{"formula": "gaseous RhMe⁻", "case": "doublet, anion of: methylrhodium", "xc": "ωB97X-D3(BJ)", "zero-point vibrational energy (ZPVE) [eV]": 0.916, "lowest harmonic vibrational frequency [1/cm]": 505, "maximum harmonic vibrational wavenumber [1/cm]": 3021}
{"formula": "gaseous FeCpH", "case": "name: (cyclopentadienyl)hydridoiron", "xc": "ωB97X-D3(BJ)", "zero-point vibrational energy (ZPVE) [eV]": 2.421}
{"formula": "gaseous SiBr(NMe2)⁻", "case": "doublet, anion of: bromo(dimethylamido)silicon", "xc": "ωB97X-D3(BJ)", "zero-point vibrational energy (ZPVE) [eV]": 2.255}
{"formula": "gaseous MoF5(SH)⁻", "case": "doublet, anion of: pentafluoro(sulfanyl)molybdenum", "xc": "ωB97X-D3(BJ)", "zero-point vibrational energy (ZPVE) [eV]": 0.554, "lowest harmonic vibrational frequency [1/cm]": 101, "maximum harmonic vibrational wavenumber [1/cm]": 2747}
{"formula": "gaseous Mo(OAc)3⁺", "case": "triplet, cation of: tris(acetato)molybdenum", "xc": "ωB97X-D3(BJ)", "zero-point vibrational energy (ZPVE) [eV]": 4.231}
{"formula": "gaseous FeI(CO)2⁺", "case": "quintet, cation of: dicarbonyliodoiron", "xc": "ωB97X-D3(BJ)", "zero-point vibrational energy (ZPVE) [eV]": 0.424, "lowest harmonic vibrational frequency [1/cm]": 41, "maximum harmonic vibrational wavenumber [1/cm]": 2342}
{"formula": "gaseous GeClBr⁻", "case": "doublet, anion of: bromochlorogermylene", "xc": "ωB97X-D3(BJ)", "zero-point vibrational energy (ZPVE) [eV]": 0.040}
{"formula": "gaseous GeF2(OH)", "case": "name: difluoro(hydroxo)germanium", "xc": "ωB97X-D3(BJ)", "zero-point vibrational energy (ZPVE) [eV]": 0.483, "lowest harmonic vibrational frequency [1/cm]": 158, "maximum harmonic vibrational wavenumber [1/cm]": 3868}
{"formula": "gaseous Te(CF3)⁺", "case": "triplet, cation of: (trifluoromethyl)tellurium", "xc": "ωB97X-D3(BJ)", "zero-point vibrational energy (ZPVE) [eV]": 0.377, "lowest harmonic vibrational frequency [1/cm]": 202, "maximum harmonic vibrational wavenumber [1/cm]": 1282}
{"formula": "gaseous TeEtF⁻", "case": "doublet, anion of: ethylfluorotellurium", "xc": "ωB97X-D3(BJ)", "zero-point vibrational energy (ZPVE) [eV]": 1.804}
{"formula": "gaseous HfCp(OH)2", "case": "name: (cyclopentadienyl)dihydroxohafnium", "xc": "ωB97X-D3(BJ)", "zero-point vibrational energy (ZPVE) [eV]": 2.974}
{"formula": "gaseous MoCl4Br", "case": "name: bromotetrachloromolybdenum", "xc": "ωB97X-D3(BJ)", "zero-point vibrational energy (ZPVE) [eV]": 0.179, "lowest harmonic vibrational frequency [1/cm]": 16, "maximum harmonic vibrational wavenumber [1/cm]": 466}